First-principles data

## InGaZnO4 (amorphous), Zn atom (bonded to 5 O; 3.12 Å from the defect) at interstitial H (charge -1; as H on metal; nearest metals Zn at 1.8 Å, Ga at 1.8 Å, In at 2.1 Å, In at 2.7 Å and Zn at 3.1 Å)
r2SCAN meta-GGA results
remark: such values missed their lab check; a learned potential made the glass; usually not the lowest form at this charge
⁶⁷Zn NMR quadrupolar coupling parameter C_Q: 11.4 MHz
EFG tensor asymmetry: 0.67